With DFT (PBE), we obtain for tetragonal BaAuF in P4/nmm, tetragonal a mass per unit volume of 7.75 g/cm^3, an energy relative to competing phases of 115 meV atom⁻¹ and a cohesive energy of 4.24 eV per atom.

Calculations on monoclinic CsMnCrI6 in C2, monoclinic with r2SCAN+U yield a largest atom-resolved magnetic moment of 4.54 μB, a net magnetization of 0.25 T and a lowest energy among non-FM spin configurations, referenced to FM of 31 meV per magnetic atom.

With DFT (PBE), we obtain for tetragonal ReGa2Sn in P42/mnm, tetragonal an enthalpy of formation of 0.0 eV per atom.

Calculations on tetragonal SrRhSnF in P4/nmm, tetragonal with r2SCAN meta-GGA yield a mass per unit volume of 6.53 g/cm^3, an energy relative to competing phases of 56 meV atom⁻¹, a cohesive energy of 4.80 eV per atom and a N(EF) of 0.14 per eV per atom.

Calculations on tetragonal SrAgSF in P4/nmm, tetragonal with HSE06 hybrid DFT yield a magnetization M of 0.0 μB per atom.

With r2SCAN with independent particles and HSE06's gap, at 589 nm, we obtain for trigonal calcium carbonate in P3221, trigonal (gap: HSE06, wavelength: 589, thickness: 500) a refractive index n at 589 nm (below the direct band gap) of 1.65 and a double refraction at 589 nm (if that is longer than the direct-gap wavelength) of 0.123.

With r2SCAN meta-GGA, we obtain for CaPtF4 in I4/mcm a magnetization M of 0.0 μB per atom.

Calculations on tetragonal LiRhTl2 in P4/mmm, tetragonal with r2SCAN meta-GGA yield a mass per unit volume of 11.49 g/cm^3, an energy relative to competing phases of 62 meV atom⁻¹, a cohesive energy of 2.89 eV per atom and a N(EF) of 0.50 per eV per atom.

Calculations on La2Cd7Bi7 in Cm with r2SCAN meta-GGA yield a calculated energy gap of 0.0 eV.

With r2SCAN+rVV10, we obtain for rhombohedral BiGeTe3 in R-3, rhombohedral a volume per atom of 34 Å3/atom.

With r2SCAN meta-GGA, we obtain for triclinic AgMg2F7 in P-1, triclinic a magnetization M of 0.0 μB per atom.

With HSE06 hybrid DFT, we obtain for triclinic PdSe6Br2 in P-1, triclinic a calculated energy gap of 1.6 eV.

Calculations on tetragonal MgPd4Be3 in P4/mmm, tetragonal with r2SCAN meta-GGA yield a magnetization M of 0.0 μB per atom.

With r2SCAN meta-GGA, we obtain for rhombohedral Na2Mn3Cl8 in R-3m, rhombohedral a largest atom-resolved magnetic moment of 4.46 μB, a net magnetization of 0.19 T and a lowest energy among non-FM spin configurations, referenced to FM of -1 meV per magnetic atom.

With r2SCAN meta-GGA, we obtain for tetragonal Sr2Ta2W2O13 in I4/mmm, tetragonal a mass per unit volume of 7.42 g/cm^3, an energy relative to competing phases of 104 meV atom⁻¹ and a cohesive energy of 6.67 eV per atom.

With DFT (PBE), we obtain for EuYAl2O6 in Pmc21 a modulus of rigidity (G) of 108.8 GPa and an E-modulus of 273 GPa.

With r2SCAN meta-GGA, we obtain for tetragonal BaLaTi2O5 in P4/mmm, tetragonal (remark: the magnetic order is undecided) a largest atom-resolved magnetic moment of 0.19 μB, a net magnetization of 0.05 T, a magnitude of the spin polarization at the Fermi level of 9 % and a lowest energy among non-FM spin configurations, referenced to FM of 2 meV per magnetic atom.

With HSE06 hybrid DFT, we obtain for cubic scandium orthotantalate in F-43m, cubic an enthalpy of formation of -3.2 eV per atom.

With r2SCAN meta-GGA, we obtain for hexagonal TiNiGa in P63/mmc, hexagonal (spin-paired calculation) an enthalpy of formation of -0.5 eV per atom.

With DFT (PBE), we obtain for tetragonal MnNi8Sb in P4/m, tetragonal an enthalpy of formation of -0.1 eV per atom.

Calculations on tetragonal La2BeP4 in I-42d, tetragonal with r2SCAN meta-GGA yield a volume per atom of 22 Å3/atom.

With r2SCAN+U+rVV10, we obtain for monoclinic potassium tetrachlorochromate(II) in P21/c, monoclinic a magnetization M of 0.0 μB per atom.

Calculations on tetragonal La3Ta4N3 in P4/nmm, tetragonal with r2SCAN meta-GGA yield a K0 of 146 GPa.

Calculations on Cs2GeI4 in Fmm2 with r2SCAN meta-GGA yield an ε_elec from r2SCAN of 5.63.

With r2SCAN+U+rVV10, we obtain for monoclinic RbCrCl3 in C2/c, monoclinic an enthalpy of formation of -1.8 eV per atom.

Calculations on SrCu2SnSe4 in Ama2 with r2SCAN meta-GGA yield a magnetization M of 0.0 μB per atom.

With DFT (PBE), we obtain for YCr4Al8 in I4/mmm a volume per atom of 16 Å3/atom.

With HSE06 hybrid DFT, we obtain for monoclinic NaLa2TaO6 in P21/c, monoclinic a calculated energy gap of 5.7 eV.

Calculations on tetragonal PdPtBr8 in I-4, tetragonal with r2SCAN+rVV10 yield an enthalpy of formation of -0.3 eV per atom.

Calculations on rhombohedral Ba3BiO3Br3 in R3m, rhombohedral with an optimally tuned hybrid (PBE-based, with a spin-orbit correction) yield a calculated optimally tuned hybrid-functional separation between the lowest direct gap and the fundamental gap of 0.14 eV.

Calculations on orthorhombic NaMn2O4 in Imma, orthorhombic with r2SCAN+U yield an enthalpy of formation of -1.9 eV per atom.

With an optimally tuned hybrid (PBE-based), we obtain for orthorhombic LuYAl2O6 in Pmn21, orthorhombic a tuned short-range Hartree–Fock exchange fraction of 30.8 % and a spread Ω of the Wannier function used in the optimal tuning of 1.10 Å².